Computed values

compound, symmetry, expt., functional, result
YGaN2, "P3m1, no. 156", -, SevenNet-l3i5 (machine-learned potential), elastic constant C44 22.50 GPa; Poisson's ratio (Hill average) 0.384; longitudinal speed of sound in a polycrystal 5.703 km/s; transverse speed of sound in a polycrystal 2.479 km/s; elastic Debye temperature 336.9 K
calcium metatantalate (CaTa2O6), "P-31m, no. 162", -, PET-OMAD-S (machine-learned potential), elastic constant C44 43.48 GPa; Poisson's ratio (Hill average) 0.295; longitudinal speed of sound in a polycrystal 5.051 km/s; transverse speed of sound in a polycrystal 2.725 km/s; elastic Debye temperature 383.5 K
ordered In0.5Al0.5P, "P3m1, no. 156", -, PET-OMAD-S (machine-learned potential), elastic constant C44 28.78 GPa; Poisson's ratio (Hill average) 0.298; Vickers hardness (empirical estimate) 5.146 GPa; longitudinal speed of sound in a polycrystal 5.654 km/s; transverse speed of sound in a polycrystal 3.033 km/s; elastic Debye temperature 355.5 K
Ga2YN3, "I-4m2, no. 119", -, PET-OMAD-S (machine-learned potential), elastic constant C44 13.10 GPa; Poisson's ratio (Hill average) 0.399; longitudinal speed of sound in a polycrystal 5.828 km/s; transverse speed of sound in a polycrystal 2.390 km/s; elastic Debye temperature 339.6 K
TiAl2Ru3, P4/mmm, -, MACE-MPA-0 (machine-learned potential), elastic constant C44 107.1 GPa; Poisson's ratio (Hill average) 0.258; longitudinal speed of sound in a polycrystal 6.696 km/s; transverse speed of sound in a polycrystal 3.822 km/s; elastic Debye temperature 525.6 K
SnSi3, P3m1, -, PBEsol, elastic constant C44 35.22 GPa; Poisson's ratio (Hill average) 0.269; Vickers hardness (empirical estimate) 6.078 GPa; longitudinal speed of sound in a polycrystal 5.925 km/s; transverse speed of sound in a polycrystal 3.331 km/s; elastic Debye temperature 386.8 K
SrMgSi, "P-6m2, no. 187", -, PET-MAD-S 1.6 (machine-learned potential), elastic constant C44 21.82 GPa; Poisson's ratio (Hill average) 0.219; longitudinal speed of sound in a polycrystal 5.079 km/s; transverse speed of sound in a polycrystal 3.047 km/s; elastic Debye temperature 330.7 K
ordered ZnS0.5Se0.5, "P3m1, no. 156", -, PET-OMAD-S (machine-learned potential), elastic constant C44 26.05 GPa; Poisson's ratio (Hill average) 0.305; longitudinal speed of sound in a polycrystal 4.806 km/s; transverse speed of sound in a polycrystal 2.547 km/s; elastic Debye temperature 308.4 K
WSiC2, "P6_3mc, no. 186", -, PET-OMat-S (machine-learned potential), elastic constant C44 69.71 GPa; Poisson's ratio (Hill average) 0.320; longitudinal speed of sound in a polycrystal 6.316 km/s; transverse speed of sound in a polycrystal 3.248 km/s; elastic Debye temperature 476.8 K
NiCu2Hg, "P4/mmm, no. 123", -, PET-OMAD-S (machine-learned potential), elastic constant C44 65.91 GPa; Poisson's ratio (Hill average) 0.347; longitudinal speed of sound in a polycrystal 4.200 km/s; transverse speed of sound in a polycrystal 2.034 km/s; elastic Debye temperature 288.7 K
BGaP2, "R3m, no. 160", -, PET-OMat-S (machine-learned potential), elastic constant C44 67.15 GPa; Poisson's ratio (Hill average) 0.219; Vickers hardness (empirical estimate) 10.88 GPa; longitudinal speed of sound in a polycrystal 7.370 km/s; transverse speed of sound in a polycrystal 4.422 km/s; elastic Debye temperature 577.3 K
ordered InP0.5Sb0.5, "P-4m2, no. 115", -, PBEsol, elastic constant C44 30.81 GPa; Poisson's ratio (Hill average) 0.298; Vickers hardness (empirical estimate) 3.682 GPa; longitudinal speed of sound in a polycrystal 3.989 km/s; transverse speed of sound in a polycrystal 2.139 km/s; elastic Debye temperature 229.4 K
Sr2Bi, "I4/mmm, no. 139", -, PBEsol, elastic constant C44 17.00 GPa; Poisson's ratio (Hill average) 0.209; longitudinal speed of sound in a polycrystal 3.092 km/s; transverse speed of sound in a polycrystal 1.876 km/s; elastic Debye temperature 183.7 K
ZrPtGe, "F-43m, no. 216", -, PW91, elastic constant C44 72.06 GPa; Poisson's ratio (Hill average) 0.321; longitudinal speed of sound in a polycrystal 4.731 km/s; transverse speed of sound in a polycrystal 2.429 km/s; elastic Debye temperature 298.3 K
sphalerite-type cadmium telluride, -, "C44 = 20.4 GPa (cubic), Poisson's ratio = 0.4, longitudinal speed of sound = 3.4 km/s (zincblende, 300 K), transverse speed of sound = 1.7 km/s (zincblende, 300 K), Debye temperature = 160 K (calorimetric, limit T to 0 K)", PBEsol, elastic constant C44 19.64 GPa; Poisson's ratio (Hill average) 0.348; longitudinal speed of sound in a polycrystal 3.215 km/s; transverse speed of sound in a polycrystal 1.552 km/s; elastic Debye temperature 160.0 K
silver (Ag), "Fm-3m, no. 225", "C44 = 46 GPa (fcc, single crystal), plasma energy = 9.2 eV (Drude fit with constant interband permittivity), Poisson's ratio = 0.37 (fcc, 298 K), longitudinal speed of sound = 3690 m/s, or 3.69 km/s (polycrystal), transverse speed of sound = 1.59 km/s (polycrystal, 293 K)", PBEsol, "elastic constant C44 53.58 GPa; Drude plasma energy (mean over directions) 9.194 eV; resistivity times mean free path, ρλ (mean over directions) 8.367 10⁻¹⁶ Ω m²; Poisson's ratio (Hill average) 0.366; longitudinal speed of sound in a polycrystal 3.929 km/s; transverse speed of sound in a polycrystal 1.809 km/s"